Simulation summary

Formula  Symmetry  Method  Lowest optical phonon frequency at Γ (imaginary shown as negative) [1/cm]
trigonal Nb-W-Mo compound Nb2W3Mo4  P-3m1, no. 164  MACE-MPA-0 (machine-learned potential)  115.7